First-principles data

crystal; space group; case; functional; strain at the best simple match to MgO(111) [%]; smallest cell that fits MgO(111) within 2% [Å²]
NaIrO3; Cmcm; substrate: MgO(111); r²SCAN; 12; 153